First-principles data

According to HSE06 hybrid DFT, Na₂HgSiSe₄ (I4̄2m, tetragonal) (remark: without LO-TO splitting) has an ω_max(Γ) of 437 1/cm. At the PET-OMat-S (machine-learned potential) level, Ni3Sn-type Ni₃In (biaxially strained by +4.5% in the (112̄0) plane) (remark: without LO-TO splitting) shows an ω_max(Γ) of 260 1/cm. According to PET-OMat-S (machine-learned potential), SrCdSi (P6₃/mmc, hexagonal) (remark: without LO-TO splitting) has an ω_max(Γ) of 265 1/cm. At the N12 level, TaCuGaAl (Pmmm, orthorhombic) (remark: without LO-TO splitting) shows an ω_max(Γ) of 359 1/cm. At the r2SCAN meta-GGA level, L21 MnPd₂In (+1.5% (001) biaxial strain, out-of-plane dimension fixed) (remark: without LO-TO splitting) shows an ω_max(Γ) of 172 1/cm. According to Stillinger-Weber (force field), Hg₇Se₆Te (R3m, rhombohedral) (external pressure of 1.5 GPa) (remark: without LO-TO splitting) has an ω_max(Γ) of 220 1/cm. At the HSE06 hybrid DFT level, Ba₂LaRuO₆ (R3̄, rhombohedral) (biaxially strained by +1.5% in the (0001) plane) (remark: not the ground state; without LO-TO splitting) shows an ω_max(Γ) of 742 1/cm. At the r2SCAN meta-GGA level, Ba3SrTa2O9 (P-3m1) (-2% biaxial strain in the (0001) plane) (remark: without LO-TO splitting) shows an ω_max(Γ) of 849 1/cm.